Computed values

According to r2SCAN meta-GGA, ZrIBr (No. 58) has a bulk modulus B of 21 GPa.
According to DFT (PBEsol), PdBe2 (No. 166) has a bulk modulus B of 175 GPa.
At the the Boltzmann equation for a metal (on r2SCAN's electron-phonon coupling, with PBEsol's spin-orbit correction) level, ReTcB4 (No. 59) (spin-orbit: if heavy) shows a ρph(300 K) from r2SCAN with any SOC correction of 7.16 μΩ cm, a minimum over directions of the phonon-limited resistivity ρ at room temperature (r2SCAN, with SOC correction if any) of 3.48 μΩ cm, a resistivity along the most resistive direction divided by that along the least resistive (r²SCAN, any spin-orbit correction included) of 4.78, an electron MFP at room temperature (r²SCAN, incl. SOC correction if any) of 16.6 nm, a τ_Drude (300 K, r2SCAN, SOC-corrected where applicable) of 22.2 fs and an electrical resistivity of a square nanowire 8 nm wide at room temperature (r2SCAN, with any SOC correction) of 7.0 μΩ cm.
According to r2SCAN meta-GGA, MgAl3(10-11) (No. 156) has a specific surface energy of 0.88 J/m².
According to HSE06 hybrid DFT, LaZnSbO (No. 129) (carriers: both) has a min[E_VB1(k) − E_VB2(k)] for the top two valence bands near the VBM (HSE06) of 0.35 eV and an average effective mass of the heavier carrier (HSE06) of 0.34 m₀.
At the HSE06 hybrid DFT level, LiAlGe2P4 (No. 82) shows a calculated smallest direct gap of 2.05 eV, a ρ of 3.13 g cm⁻³ and an energy relative to competing phases of 18 meV per atom.
According to ensemble Monte Carlo (on r2SCAN's valleys corrected by HSE06), MgIn3GeP5 (No. 20) (bands: hse06, direction: fastest, kelvin: 300, field: 100, length: 50) has an electron vd,max of 1.55 10⁷ cm/s, an E-field to attain 90% of max. electron velocity of 9.5 kV/cm, a threshold field Eth for peak electron velocity of 14 kV/cm, a drop in electron drift velocity from its peak to its value at twice the peak field of 32 %, an electron drift velocity at 100 kV/cm of 0.75 10⁷ cm/s and an average electron energy at 100 kV/cm of 0.356 eV.
According to r2SCAN meta-GGA, Hf3Ti2TaN6 (No. 160) has an atomic volume of 10.8 Å³/atom.
According to r2SCAN meta-GGA, BaSr3Mn4O12 (No. 166) has a ρ of 6.05 g cm⁻³, an energy relative to competing phases of 71 meV per atom and a crystal binding energy relative to isolated atoms of 5.28 eV atom⁻¹.
At the r2SCAN+U level, Ta2VO6 (P42/mnm) (temperature: 300, grain: 50) (remark: without scattering by spins) shows a lattice thermal conductivity along the most conductive direction at room temperature (BTE, r2SCAN+U) of 10.49 W/mK, a directionally averaged isotopically pure lattice thermal conductivity κ_lat at room temperature from the Boltzmann transport equation with r²SCAN+U of 10.06 W/mK, a lattice thermal conductivity along the a axis at room temperature from the Boltzmann transport equation with r2SCAN+U of 10.49 W/mK, a r2SCAN+U phonon thermal conductivity in the b direction at room temperature from the Boltzmann transport equation of 10.49 W/mK and a κph ∥ c (300 K, BTE, r2SCAN with Hubbard U) of 9.16 W/mK.
At the r2SCAN+U level, Cu2ZnTi2Ta2O12 (Pnnn) shows a net magnetic moment μ of 0.00 μB per atom.
According to r2SCAN with independent particles and HSE06's gap, at long wavelengths, CuHgSeI (Pmma) has a zero-frequency birefringence at the independent-particle level of 0.297 and a static refractive index in the independent-particle approximation of 2.68.
At the r2SCAN+rVV10, with HSE06's ε∞ level, Mg4MnTe4S (I-4) shows a top of the phonon spectrum at Γ with the LO–TO correction applied of 346 cm⁻¹.
According to HSE06 hybrid DFT, Sr6ScGa(BO3)6 (R-3) has a calculated band gap of 6.73 eV.
At the anisotropic Eliashberg theory in r2SCAN level, RbNiN2 (No. 123) (spin-orbit: if heavy) shows a r2SCAN superconducting critical temperature from the anisotropic Eliashberg equations with any spin–orbit coupling (SOC) correction applied of 0.0 K.
At the DFT (PBEsol) level, Cu6BeSe2 (No. 115) shows a shear modulus G of 45 GPa and an E of 118 GPa.
At the DFT (PBEsol) level, Ti4MoC5 (No. 87) shows an atomic volume of 9.9 Å³/atom.
According to r2SCAN's bands fitted to HSE06's (with spin-orbit coupling), PtSeS (No. 156) (temperature: 600, bands: hse06, doping: 20) has a signed HSE06+SOC energy gap of the underlying bands (negative = overlap) of 0.57 eV.
According to r2SCAN+rVV10, In2WN4 (No. 91) has a net magnetic moment μ of 0.00 μB per atom.
According to r2SCAN, with independent particles, LaNi2B2C (No. 139) has an extinction coefficient k of the film at 248 nm of 1.49 and a film refractive index at 248 nm of 2.00.
According to linear response in PBEsol, B19 MoRh (Pmma) has an electron-phonon coupling constant λ of 0.50.
At the r2SCAN meta-GGA level, FeCo3B4 (No. 31) shows a bulk modulus B of 294 GPa.
At the HSE06 hybrid DFT level, BaMg2N2 (No. 164) shows a calculated band gap of 1.98 eV.
At the r2SCAN meta-GGA level, Th5AlSi2 (No. 140) shows a shear modulus G of 34 GPa and an E of 87 GPa.
When InN (P63mc) is measured, the formation enthalpy is -4.2 kcal/mol (298 K). According to r2SCAN meta-GGA, wurtzite InN has an E_f of -0.10 eV atom⁻¹.
At the HSE06 hybrid DFT level, LaScP2O2N4 (No. 15) shows a calculated band gap of 4.66 eV.
At the r2SCAN+U level, Mg3TiO4 (No. 139) shows a maximum magnetic moment on an individual atom of 1.31 Bohr magnetons, a μ_0M_s of 0.00 T and an energy change from FM to the most stable non-FM ordering of -18 meV per magnetic atom.
At the Eliashberg theory (on r2SCAN's linear response, with PBEsol's spin-orbit correction) level, Ta3Nb3Sn2 (No. 155) (spin-orbit: if heavy) shows a r2SCAN superconducting coherence length in the clean limit, including any spin-orbit correction of 3 nm, a relative width of the superconducting gap distribution on the Fermi surface in r2SCAN, with any spin-orbit coupling correction of 24 % and a λ × mean-squared phonon energy from r2SCAN (SOC correction included, if any) of 447 meV².
According to DFT (PBEsol), Nd2TiO5 (No. 14) has an E_f of -3.35 eV atom⁻¹.
At the r2SCAN+rVV10 level, Sr3PbSeS3 (No. 123) shows an E_f of -2.02 eV atom⁻¹.
According to r2SCAN meta-GGA, SrCa4SnSi2O8I4 (No. 1) has a bulk modulus B of 36 GPa.
At the r2SCAN+rVV10 level, HgBSe (R-3m) shows a ρ of 8.05 g cm⁻³, an energy relative to competing phases of 80 meV per atom, a crystal binding energy relative to isolated atoms of 3.36 eV atom⁻¹ and a DOS at EF of 0.08 per eV per atom.